Calculated properties

Formula, Space group, System, Theory, Energy relative to the C2/m order with 65% unlike pairs [meV/atom]
WSeS, C2/m, C2/m order with 55% unlike pairs, PET-OMAD-S+D3(BJ) (machine-learned potential), 2.152